First-principles data

trigonal ordered In0.75Ga0.25Te0.5Se0.5 (space group P3m1, #156), (0001) in-plane biaxial strain of -0.8%; PBE+D3(BJ); cell parameter a 4.087 Å; lattice constant c 16.82 Å; theoretical density 5.646 g cm⁻³; mean nearest-neighbour distance 2.704 Å; min. In–1NN distance 2.635 Å; distance from In to its farthest first-shell neighbor 2.811 Å
monoclinic HfPtTe4 (hafnium platinum telluride) (space group P2/m, #10); r²SCAN+D3(BJ); cell parameter a 6.442 Å; lattice constant b 4.005 Å; lattice constant c 6.742 Å; theoretical density 8.439 g cm⁻³; mean nearest-neighbour distance 2.755 Å; conventional unit-cell parameter β 91.36 deg
Pb2ZrTiO6 (space group P4mm); r²SCAN; cell parameter a 4.011 Å; theoretical density 7.893 g cm⁻³; mean nearest-neighbour distance 2.070 Å
cubic CaCr3Mn4O12 (calcium chromium manganese oxide) (space group Im-3, #204); PBE+U; cell parameter a 7.498 Å